Crystal & Symmetry & Case & Functional & Remark & A_iso(²⁵Mg) [MHz] & ²⁵Mg axial hyperfine parameter b (A∥ = a + 2b) [MHz] \\
\hline
cubic MgO (magnesium oxide) & Fm-3m, No. 225 & pair made of a N-on-O substitution and a N-on-O substitution, charge +3, spin 1/2, about C2v symmetry, nucleus: Mg with 5 O at 1.97 to 2.13 Å and 1 N at 2.17 Å, 2.17 Å from the atom with the most spin, mean of 2 alike & r2SCAN on HSE06 geometries & the isotropic part lacks core polarization & -5.90 & -1.11 \\